crystal  case  theory  remark  result
SiH(CH3)3(ads) → SiH(CH3)2(ads) + CH3(ads) on Ir(111) at an acac precoverage of 3.1 nm⁻²  1.61 nm² cell, acac: acetylacetonate  harmonic transition-state theory on RPBE//rev-vdW-DF2  the layer has a lower arrangement that the search missed; the layer rearranges into a lower form than its reference; the search may have missed a lower arrangement of the layer; the barrier may be too low, as DFT didn't follow the whole path; may be too fast, as any rise to the separated fragments isn't counted; the reactant is unbound in this method, so this means little  decadic logarithm of the forward rate coefficient in s⁻¹ at 200 °C -25.4; decadic logarithm of the forward rate coefficient in s⁻¹ at 300 °C -18.9; decadic logarithm of the forward rate coefficient in s⁻¹ at 400 °C -14.4
reaction Rh(C2H4)2(Cp)* + O* → Rh(cyclo[CCHCHCHCH])(C2H4)2* + OH* on Rh(211) precovered with 7.9 O per nm²  slab cell with a surface area of 1.78 nm²  harmonic transition-state theory on rev-vdW-DF2  this method missed its lab check on clean surfaces' barriers; the layer rearranges into a higher form than its reference, and a lower one may exist; an adsorbate's ring lies on the surface, and has nearly left its metal; an adsorbed state may be short-lived; may be too fast, as any rise to the separated fragments isn't counted  log10 of the forward rate constant in s⁻¹ at 200 °C, per site at unit coverages 0.6; log10 of the forward rate constant in s⁻¹ at 300 °C, per site at unit coverages 2.8; log10 of the forward rate constant in s⁻¹ at 400 °C, per site at unit coverages 4.3
reaction Ru(EtCp)(dmpd)* → Ru(dmpd)* + (EtCp)* on Ru(10-11)  dmpd: 2,4-dimethylpentadienyl  harmonic transition-state theory on RPBE//rev-vdW-DF2  a lower path, on which other bonds change too, may exist; DFT didn't follow the whole path; the reactant is unbound in this method, so this means little  decadic logarithm of the forward rate coefficient in s⁻¹ at 200 °C 3.8; decadic logarithm of the forward rate coefficient in s⁻¹ at 300 °C 5.5; decadic logarithm of the forward rate coefficient in s⁻¹ at 400 °C 6.7